First-principles data

[r²SCAN+SOC] Al1 Cu1 Mg14 O16 (Pmmm), hole transport (remark: The undoped crystal's own electrons and holes change the coefficient by 10 μV/K or more up to 10¹⁸ per cm³ at 900 K, and the second set's often at heavier doping and lower temperature too. Those values hang on the gap, and on giving electrons and holes the same relaxation time. r2SCAN usually makes a gap too narrow. HSE06 gives these bands a gap of 2.64 eV): Seebeck coefficient at 600 K (doping 1e+18 per cm³) = 731 μV/K, Seebeck coefficient at 600 K (doping 1e+19 per cm³) = 532 μV/K, Seebeck coefficient at 600 K (doping 1e+20 per cm³) = 333 μV/K, Seebeck coefficient at 600 K (doping 1e+21 per cm³) = 123 μV/K